- monoclinic Mn3Pt7 (C2/m), ferromagnetic: r2SCAN a 14.21 Å, b-axis lattice constant 3.928 Å, length of lattice vector c 5.509 Å, volumetric mass density 16.91 g/cm^3, mean nearest-neighbor separation 2.729 Å, lattice parameter β (conventional cell) 102.2 °
- Pb5Sn3 (P4/mmm): HSEsol volume per atom 29 Å³ per atom
- trigonal Hf3SSeTe4 (P3m1), under biaxial strain of -1.6% in the (0001) plane: HSE06+D3(BJ) calculated electronic band gap 0.0 eV
- monoclinic CdPO2F (P21/m): MVS effective mass of electrons 1.15 m_0